Calculated properties

* Si, substitutional tin dopant adjacent to a substitutional gallium dopant, charge 0, spin 1/2, about C3v symmetry, nucleus: Si with 3 Si at 2.34 to 2.36 Å and 1 Ga at 2.36 Å, 3.94 Å from the atom with the most spin, mean of 3 alike: HSE06 (remark: probably depends on the cell's size; the isotropic part lacks core polarization) principal ²⁹Si hyperfine value (smallest in size) 4.15 MHz, principal ²⁹Si hyperfine value (middle in size) 4.67 MHz, principal ²⁹Si hyperfine value (largest in size) -5.58 MHz